First-principles data

Within HSE, CaYB2Se6 (R-3) (remark: doubtful: it includes the strain energy of another functional's geometry) is found to have an enthalpy of formation of -0.87 eV/atom. Within MS1, WPt5 (P4/mmm) is found to have an enthalpy of formation of -0.17 eV/atom. Within N12, PdAu2Sn4 (R-3m) is found to have an enthalpy of formation of -0.24 eV/atom. When CdSiAs2 (I-42d) is measured, the formation enthalpy is -74.5 kJ/mol. cadmium silicon arsenide (Amm2) was studied in PBEsol+D3(BJ) (remark: doubtful: it includes the strain energy of another functional's geometry), where its enthalpy of formation equals 0.10 eV/atom. Within BLYP, ZrMnIr (Imma) (remark: doubtful: it includes the strain energy of another functional's geometry) is found to have an enthalpy of formation of -0.60 eV/atom. Within HSE, HfSi3C4 (P-43m) (Imm2 order with 50% unlike pairs) is found to have an enthalpy of formation of -0.09 eV/atom. Within rev-vdW-DF2, Ti2RhNiAg2Al2 (F222) (remark: doubtful: it includes the strain energy of another functional's geometry) is found to have an enthalpy of formation of -0.31 eV/atom. Rb4F3Br (Pmmm) was studied in SevenNet-l3i5 (machine-learned potential), where its enthalpy of formation equals -2.42 eV/atom. Within r2SCAN+D3(BJ), C8H7SbSe2 (P2_1) is found to have an enthalpy of formation of 0.21 eV/atom. Within r²SCAN, In3AsSb2 (P-3m1) (P-3m1 order with 17% unlike pairs) is found to have an enthalpy of formation of -0.08 eV/atom. Hf4CoNi3Si4 (Pmm2) was studied in GGA-PBEsol, where its enthalpy of formation equals -0.46 eV/atom. Within r²SCAN, Mn7In2O6 (C2/m) is found to have an enthalpy of formation of -1.39 eV/atom. Within r2SCAN-L, W6Ni7 (R-3m) (remark: doubtful: it includes the strain energy of another functional's geometry) is found to have an enthalpy of formation of 0.00 eV/atom. Within r²SCAN, ScZr2NbC4 (Imma) is found to have an enthalpy of formation of -0.90 eV/atom. Ga2B3N4As (Imm2) was studied in SevenNet-l3i5 (machine-learned potential) (remark: doubtful: it includes the strain energy of another functional's geometry), where its enthalpy of formation equals -0.43 eV/atom. CsHgNO3Cl2 (P6_3/mmc) was studied in SevenNet-l3i5 (machine-learned potential), where its enthalpy of formation equals -0.89 eV/atom.